[r2SCAN+U] orthorhombic MgNi2O4 [Cccm]: largest atomic magnetic moment = 1.67 μB, magnetization = 0.00 T, energy change from FM to the most stable non-FM ordering = -85 meV per magnetic atom
[r2SCAN+U] trigonal Mg2Ni2Ta2O9 [P3c1]: largest atomic magnetic moment = 1.70 μB, magnetization = 0.00 T, energy change from FM to the most stable non-FM ordering = -5 meV per magnetic atom